Computed values

* ordered Mg₀.₁₂₅Zn₀.₈₇₅Se₀.₂₅Te₀.₇₅ (No. 1), neutral Se-on-Te antisite defect (SeTe) (site 5 of 6), 32-site supercell: DFT-HSE06 computed maximum gap around the Fermi energy 2.017 eV, computed energy of the lowest unoccupied state relative to the highest occupied state 2.017 eV
* Ti₂FeIn, slab model of the (110) surface, thickness: approx. 8 Å, indexing: ordered cell, substitution: Al for outermost In: SCAN+rVV10 work function 4.52 eV
* (112̄0) BaZnSn surface (No. 194), 4.6 Å thin film: r2SCAN+SOC (remark: doubtful: it includes the strain energy of another functional's geometry) surface energy 0.67 J/m²
* Li₂SnS₂Se (No. 36): PBEsol+D3 computed Eg 2.13 eV
* L21 Ni₂CuSb, neutral Cu-on-Ni antisite defect (CuNi), relative to the pure elements, supercell of 32 atoms: DFT-PBEsol formation energy E_f 0.60 eV
* CdZn₂STeSe (No. 24): DFT-r2SCAN formation enthalpy -0.57 eV per atom
* Ta₃Cr, slab model of the (110) surface, thickness ≈ 9 Å, Mn substituted for the outermost Cr: DFT-PBEsol N(E) within ~0.2 eV of EF 1.005 states/eV per atom
* Ta4Al2CN (P-3m1), O substituting for N, 1 in 4: HSE12+SOC N(E) within ~0.4 eV of EF 0.273 states/eV per atom
* Sc2InN (Cmcm), (001) surface, 9.0 Å film: HSE12 computed Eg 0.00 eV
* 6R-TaSe₂, Sn at the Se position (SnSe) (site 4 of 4), Sn doping level: 25%: DFT-HSE06 N(E) within ~0.4 eV of EF 0.403 states/eV per atom
* (100) Nb₄SiBi₂ surface (No. 140), 10.5 Å thin film: DFT-HSE06 computed Eg 0.00 eV
* Li₂HfCl₆, Br at the Cl position (BrCl) in a sheet, 1 out of 24: HSE12s computed maximum gap around the Fermi energy 5.466 eV, computed energy of the lowest unoccupied state relative to the highest occupied state 5.466 eV